When trimethylamine adsorbed on amorphous Al2O3 surface with an OH density of 7.2 nm⁻² (1.11 nm² cell) is calculated with r2SCAN+rVV10 (remark: one patch of a glass that a learned potential made; the slab has a lower form), the d(N_ads–Al_surf), shortest is 2.10 angstrom and the net Bader charge of the adsorbed molecule is 0.02 e.